| compound | symmetry | case | theory | remark | result |
|---|---|---|---|---|---|
| ordered Hf₀.₅Zr₀.₅O₂ | Pc, monoclinic | oxygen-site carbon complexed with hafnium-site silicon, polar orthorhombic phase, alternating Hf/Zr (001) layers, charge state -2, O site coordinated by 2 Hf (2.13–2.25 Å) and 2 Zr (2.13–2.26 Å) | DFT-r2SCAN | such values missed their lab check | O 1s XPS binding energy shift from the pristine host (initial-state approximation, one atom 1.9 Å away from the defect center) 0.02 eV; O 1s XPS binding energy shift from the pristine host (initial-state approximation, one atom 2.3 Å away from the defect center) 0.15 eV; O 1s XPS binding energy shift from the pristine host (initial-state approximation, one atom 2.4 Å away from the defect center) 0.23 eV; O 1s XPS binding energy shift from the pristine host (initial-state approximation, one atom 2.6 Å away from the defect center) -0.87 eV; O 1s XPS binding energy shift from the pristine host (initial-state approximation, one atom 2.8 Å away from the defect center) -0.90 eV; O 1s XPS binding energy shift from the pristine host (initial-state approximation, one atom 3.0 Å away from the defect center) -0.85 eV |
| beta-gallium sesquioxide | - | gallium self-interstitial, defect charge +3, Ga site with CN = 6, host d(Ga–O) = 1.94–2.08 Å | DFT-r2SCAN | such values missed their lab check | initial-state O 1s BE shift vs. the perfect crystal (avg. of 2 atoms, 2.0 Å from defect center) 1.67 eV; O 1s XPS binding energy shift from the pristine host (initial-state approximation, one atom 2.1 Å away from the defect center) 1.45 eV; initial-state O 1s core-level binding-energy shift relative to the perfect crystal (single atom 2.2 Å from the defect center, lower value of the 2 inequivalent sites at that distance) 1.56 eV; initial-state O 1s core-level binding energy shift relative to the pristine crystal, averaged over 2 atoms at 2.2 Å from the defect center (higher value of 2 inequivalent site types at that distance) 1.71 eV; initial-state O 1s core-level binding-energy shift relative to the perfect crystal (single atom 3.4 Å from the defect center, lower value of the 2 inequivalent sites at that distance) 1.96 eV; O 1s BE(defective) − BE(pristine), initial state only, single atom, higher-valued of 2 kinds of site at 3.4 Å from the defect centre 2.04 eV |
| monoclinic hafnium(IV) oxide | - | hafnium-site beryllium, q = -2 | DFT-r2SCAN | such values missed their lab check | O 1s XPS binding energy shift from the pristine host (initial-state approximation, one atom 3.4 Å away from the defect center) -0.31 eV; O 1s XPS binding energy shift from the pristine host (initial-state approximation, one atom 4.7 Å away from the defect center) -0.56 eV |
| monoclinic zirconium(IV) oxide | P2₁/c, monoclinic | oxygen-site carbon, defect charge -2, O site with CN = 4, host d(O–Zr) = 2.15–2.27 Å | DFT-r2SCAN | such values missed their lab check | O 1s XPS binding energy shift from the pristine host (initial-state approximation, one atom 3.4 Å away from the defect center) -0.43 eV; O 1s XPS binding energy shift from the pristine host (initial-state approximation, one atom 3.6 Å away from the defect center) -0.39 eV; O 1s XPS binding energy shift from the pristine host (initial-state approximation, one atom 3.7 Å away from the defect center) -0.37 eV; O 1s XPS binding energy shift from the pristine host (initial-state approximation, one atom 4.3 Å away from the defect center) -0.54 eV |